Formula & Symmetry & Method & Result \\
\hline
Ga$_{3}$Co$_{4}$Hf$_{2}$ & No. 12 & r2SCAN & absolute value of the spin moment μ$_{S}$ at the Co site (SOC included) 1.20 μB \\
ReCePO & No. 129 & r2SCAN & absolute value of the spin moment μ$_{S}$ at the Ce site (SOC included) 0.58 μB; net spin moment with SOC 0.66 μB per formula unit \\
YHfCo4 & F-43m & r2SCAN & absolute value of the spin moment μ$_{S}$ at the Y site (SOC included) 0.25 μB; absolute value of the spin moment μ$_{S}$ at the Hf site (SOC included) 0.42 μB; absolute value of the spin moment μ$_{S}$ at the Co site (SOC included) 1.36 μB; net spin moment with SOC 3.76 μB per formula unit \\
Mn$_{2}$AsTe$_{2}$ & No. 166 & r2SCAN+rVV10 & absolute value of the spin moment μ$_{S}$ at the Mn site (SOC included) 3.84 μB; absolute value of the spin moment μ$_{S}$ at the As site (SOC included) 0.19 μB; absolute value of the spin moment μ$_{S}$ at the Te site (SOC included) 0.17 μB; net spin moment with SOC 7.26 μB per formula unit \\
SnRhMn & No. 194 & r2SCAN & absolute value of the spin moment μ$_{S}$ at the Mn site (SOC included) 4.05 μB; absolute value of the spin moment μ$_{S}$ at the Rh site (SOC included) 0.22 μB; net spin moment with SOC 4.20 μB per formula unit \\
Np$_{2}$AcRb$_{3}$S$_{6}$ & No. 12 & r2SCAN+rVV10 & absolute value of the spin moment μ$_{S}$ at the Np site (SOC included) 3.53 μB; net spin moment with SOC 7.74 μB per formula unit \\
Ag2PbNpCl8 & P-1, #2 & r2SCAN+rVV10 & absolute value of the spin moment μ$_{S}$ at the Np site (SOC included) 2.72 μB; net spin moment with SOC 2.87 μB per formula unit \\
WTiFeO$_{6}$ & No. 102 & r2SCAN+U & absolute value of the spin moment μ$_{S}$ at the Fe site (SOC included) 3.47 μB \\
CsAgPu2S4 & Cmcm & r2SCAN+rVV10 & absolute value of the spin moment μ$_{S}$ at the Pu site (SOC included) 4.58 μB; net spin moment with SOC 9.72 μB per formula unit \\
Na4Y3UTe8 & R-3m & r2SCAN+rVV10 & absolute value of the spin moment μ$_{S}$ at the U site (SOC included) 2.65 μB \\
Sn$_{3}$Co$_{2}$Ti$_{3}$ & No. 189 & r2SCAN & absolute value of the spin moment μ$_{S}$ at the Co site (SOC included) 1.36 μB \\
Ni$_{3}$MnLa$_{2}$Sb$_{4}$ & No. 115 & r2SCAN & absolute value of the spin moment μ$_{S}$ at the Mn site (SOC included) 3.82 μB \\